Simulation summary

rev-vdW-DF2 run on bare monoclinic WO3(001) substrate, ordered monolayer of the thiol C7H8S (R-SH → RS* + H*, R = benzyl, H* on a surface anion), coverage 1.84 molecules nm⁻², 1 per surface cell (remark: this kind of calculation missed its lab check; such changes were mostly too negative; protons moved, so the layer isn't quite the equation's product) finished: change in work function on coating (the step in the vacuum level, with no band bending) = -1.27 eV
HSE06 on r²SCAN geometries run on InP (space group F-43m), Ni on In's site at the P core of the Lomer edge dislocation, Burgers vector 1/2⟨110⟩, line along ⟨110⟩, glide plane (001), core structure: 5/7 ring, one defect per 16.7 Å of line (remark: not checked against measurements; the crystal between the cell's cores is strongly sheared) finished: most stable charge state (at the core, Fermi level at mid-gap) = -1 e, most stable charge state (in the bulk, Fermi level at mid-gap) = -1 e, transition level above the bulk valence band (0/-1, in the bulk) = 0.23 eV
r2SCAN meta-GGA run on hexagonal GaP (gallium monophosphide) (space group P63mc), wurtzite-type, stretched along [0001] with transverse and shear stresses relaxed to zero finished: strain energy (at 15% tensile strain) = 197.3 meV/atom, strain energy (at 16.2% tensile strain) = 222.5 meV/atom, strain energy (at 17.5% tensile strain) = 247.2 meV/atom
r²SCAN on HSE06 geometries run on diamond cubic elemental silicon (space group Fd-3m), substitutional Au dopant adjacent to vanadium at an interstitial site, charge 0, spin 1, about C3v symmetry, nucleus: Si with 4 Si at 2.36 to 2.42 Å and 1 V at 2.74 Å, 2.74 Å from the atom with the most spin, mean of 3 alike (remark: the isotropic part lacks core polarization) finished: isotropic ²⁹Si hyperfine coupling a = 2.51 MHz, axial ²⁹Si hyperfine coupling b (A∥ = a + 2b) = -4.82 MHz
r2SCAN meta-GGA run on o-hafnium dioxide (space group Pca21), Si substitutional on Hf, total spin moment of 1 μB in the -1 charge state and 0 μB in the -2 charge state finished: mass-weighted displacement ΔQ between the charge states (-1/-2) = 2.44 amu^½ Å, largest displacement of an atom between the charge states (-1/-2) = 0.17 Å
LAK on r²SCAN geometries run on amorphous In-Ga oxide (In:Ga = 1:1), O atom (bonded to 1 In and 2 Ga; 3.38 Å from the defect) at interstitial H (charge -1; as H on metal; nearest metals Ga at 1.8 Å, In at 2.1 Å, In at 2.3 Å, In at 3.0 Å and Ga at 3.3 Å) (remark: such values missed their lab check; a learned potential made the glass; usually not the lowest form at this charge) finished: quadrupole coupling C_Q of ¹⁷O = 2.85 MHz
r²SCAN on HSE06 geometries run on wurtzite gallium mononitride, In-vacancy pair (In_Ga–V_Ga), charge -1, spin 1, about Cs symmetry, nucleus: N with 2 Ga at 1.85 Å and 1 In at 2.04 Å, 3.3 Å from the atom with the most spin (remark: in a test radical the isotropic part was over 25% off the all-electron value) finished: isotropic ¹⁴N hyperfine coupling a = 10.5 MHz, axial ¹⁴N hyperfine coupling b (A∥ = a + 2b) = 3.43 MHz
r²SCAN on HSE06 geometries run on wurtzite AlN (space group P63mc), B on Al's site next to Si on Al's site, charge 0, spin 1/2, about C1 symmetry, nucleus: N with 1 B at 1.59 Å and 3 Al at 1.90 to 1.92 Å, 1.59 Å from the atom with the most spin (remark: in a test radical the isotropic part was over 25% off the all-electron value) finished: isotropic ¹⁴N hyperfine coupling a = 17.3 MHz, axial ¹⁴N hyperfine coupling b (A∥ = a + 2b) = 2.03 MHz
r2SCAN meta-GGA run on sinoite (disilicon dinitride oxide), C-C pair (C_N–C_N), charge +2, atom: C with 1 C at 1.42 Å and 2 Si at 1.75 to 1.86 Å, part of the defect finished: Bader charge of C (ground state) = -1.25 e
DD-r²SCAN run on zinc-blende cadmium(II) telluride (space group F-43m), Pd substitutional on Cd, total spin moment of 2 μB in the 0 charge state and 1 μB in the -1 charge state (remark: such values missed their lab check) finished: relaxation energy (charge 0, from the geometry of charge -1) = 0.20 eV, Huang Rhys factor (charge 0, from the geometry of charge -1) = 25, effective phonon energy (charge 0, along the 0/-1 configuration coordinate) = 7 meV, relaxation energy (charge -1, from the geometry of charge 0) = 0.20 eV, Huang Rhys factor (charge -1, from the geometry of charge 0) = 26, effective phonon energy (charge -1, along the 0/-1 configuration coordinate) = 7 meV
r2SCAN meta-GGA run on single interstitial V atom in a-Si3N4, q = +3 e, Fermi level in mid-gap, arithmetic mean over the global-minimum sites of the cells (remark: not checked against measurements; a learned potential made the glass; the guest binds to a flaw of the glass in some cells) finished: solution energy (against bulk V) = 2.17 eV, solution energy (against a free V atom) = -2.48 eV
rev-vdW-DF2 run on the reaction Mo(CH2CHCH2)Cp(CO)2* + O* → Mo(CH2CHCH2)(CO)2* + cyclo[CH(O)CHCHCHCH]* on Mo(111) (remark: this method puts whole depositions too far uphill) finished: reaction energy (each species adsorbed separately) = 0.43 eV
PBEsol on HSE06 geometries run on MgO (space group Fm-3m), N on O's site next to Na on Mg's site, charge -1, spin 1/2, about C4v symmetry, nucleus: Na with 5 O at 2.19 to 2.22 Å and 1 N at 2.21 Å, part of the defect, 2.21 Å from the atom with the most spin finished: quadrupole coupling eQVzz/h of ²³Na = 1.24 MHz, net spin on the atom (in its Voronoi cell) = 0.031 electrons
harmonic transition-state theory on optB88-vdW//rev-vdW-DF2 run on the reaction SiHBr3* → SiBr3* + H* on Si-terminated HfSi(210) (axes b < c < a) (remark: the same calculation in rev-vdW-DF2 missed its lab check on barriers; it probably has a faster way to split) finished: log10 of the forward rate constant in s⁻¹ (200 °C) = 12.4, log10 of the forward rate constant in s⁻¹ (300 °C) = 12.4, log10 of the forward rate constant in s⁻¹ (400 °C) = 12.4, log10 of the backward rate constant in s⁻¹ (300 °C, per site at unit coverages) = 8.3, log10 of the reaction probability per collision from the gas (300 °C) = 0.0
RPBE//r²SCAN+rVV10 run on hydroxylated α-Al2O3(0001) with 15.3 bridging OH per nm², reaction O-ZrCl3* + H2O → O-ZrCl2(OH)* + HCl (co-reactant's ligand exchange; following O-H* + ZrCl4 → O-ZrCl3* + HCl; the grafted Zr is bonded to one O and two OH of the surface), cell area 1.37 nm² (remark: not checked against measurements) finished: adsorption energy before reaction (negative if bound) = -0.33 eV, reaction energy (from the separated reactants to the separated products) = 0.31 eV, reaction energy (from the separated reactants to the adsorbed products, before desorption) = 0.14 eV, desorption energy of the gaseous product = 0.17 eV
r²SCAN+rVV10 run on amorphous organosilica (SiCOH) with a quarter of its siloxane linkages replaced by Si-CH2-Si (represented by Si32C16O48H32), reaction Si-C + CH3OH → Si-OCH3 + H-C of one molecule with one Si-C bond, one representative site, d(Si–C) = 1.88 Å, attacked Si bound to 2 O + 2 C, leaving C to 2 H + 2 Si, ∠Si–C–X = 107°, 108°, 118° (remark: this method missed its lab check on reaction energies; the glass is a bond-switching model) finished: reaction energy (from the free gas and the empty glass, negative if favourable) = -0.54 eV